At the r2SCAN level, Nb5N6 in P6_3/mcm (300 K) shows a median free path (heat carriers) of 39 nm, a median speed (heat carriers) of 3.4 km/s and a median lifetime (heat carriers) of 13 ps.
At the r2SCAN level, Ba4InTaO8 in Cmmm (300 K) shows a median free path (heat carriers) of 26 nm, a median speed (heat carriers) of 2.5 km/s and a median lifetime (heat carriers) of 10 ps.